DFT results

gas-phase negative ion formation via e⁻ + AlHI2 → AlI2⁻ + H was studied in CCSD(T)//ωB97X-D3(BJ) (remark: not checked against measurements), where its thermochemical threshold energy at 0 K equals 0.76 eV. Within DFT (r2SCAN), interstitial Ge in β-Ga2O3 (C2/m) (in the lowest form on its migration path) (remark: a rival form or path lies close; not checked against measurements) is found to have a lowest principal value of the elastic dipole (positive if it expands the crystal) (charge +2, Fermi level at the valence band top) of 20.0 eV, a middle principal value of the elastic dipole (positive if it expands the crystal) (charge +2, Fermi level at the valence band top) of 20.7 eV and a highest principal value of the elastic dipole (positive if it expands the crystal) (charge +2, Fermi level at the valence band top) of 23.5 eV. Within HSE06 + one-dimensional multiphonon theory, platinum on the silicon site (Pt_Si) in β-trisilicon tetranitride (net magnetization 1 μB (q = -1), 0 μB (q = -2)) (remark: the spin is unsure; from an extrapolated curve; other routes probably dominate; such values missed their lab check badly, and real capture can be far faster) is found to have a direct multiphonon capture cross-section at 300 K (hole capture at charge -2) of 1.1e-22 cm², a direct multiphonon capture cross-section at 150 K (hole capture at charge -2) of 1.3e-23 cm², a direct multiphonon capture cross-section at 450 K (hole capture at charge -2) of 1.1e-21 cm², a direct multiphonon capture coefficient at 300 K (hole capture at charge -2) of 1.3e-15 cm³/s and an activation energy of the capture cross-section near 300 K (hole capture at charge -2) of 0.12 eV. Within DFT (r2SCAN), Ir impurity in titanium trialuminide (I4/mmm, tetragonal) (rich conditions defined by equilibrium with the elemental solids or by vacancy formation energies falling to zero, other intermetallic or compound phases disregarded) (remark: this method missed its lab check; this route is in doubt) is found to have an equilibrium activation energy of diffusion by Al vacancies, from its most stable site (Ti-rich) of 3.10 eV and an equilibrium activation energy of diffusion by Al vacancies, from its most stable site (Al-rich) of 4.84 eV.